DFT results

r2SCAN gives ZrMoN [P3m1] an energy of formation of -0.8 eV/atom.
r2SCAN gives Li2CN2 [I4/mmm] an energy of formation of -0.8 eV/atom.
r2SCAN+rVV10 gives La2Bi [No. 139] (remark: doubtful: it includes the strain energy of another functional's geometry) an energy of formation of -0.9 eV/atom.
PBEsol gives In2AlP2Sb [No. 119] an energy of formation of -0.2 eV/atom.
LDA predicts that RhCuAl2 [No. 123] (remark: doubtful: it includes the strain energy of another functional's geometry) has an energy of formation of -0.7 eV/atom.
r2SCAN predicts that ordered Ti0.25Zr0.75N [No. 123] has an energy of formation of -1.9 eV/atom.
PBE gives LaAuGe [P63mc] an energy of formation of -0.9 eV/atom.
PBE gives ordered Hf0.25Ti0.75C [No. 123] (remark: doubtful: it includes the strain energy of another functional's geometry) an energy of formation of -0.9 eV/atom.